{"formula": "a Si dangling bond (backed by three O) near the interface of SiO2 on Si(001) (model 2)", "case": "2.6 Å into the amorphous SiO2 from interface 1, total charge 0, reaction: Si• + H2S → Si-SH + H", "xc": "r2SCAN + harmonic transition-state theory", "remark": "one path at one site in one model; the bonds that change differ from those named; the released atom ends up bonded, not free; only H's modes are counted; no tunnelling; not checked against measurements", "kH/kD for the reverse reaction at 125 °C": 3.2, "kH/kD for the reverse reaction at 400 °C": 2.4}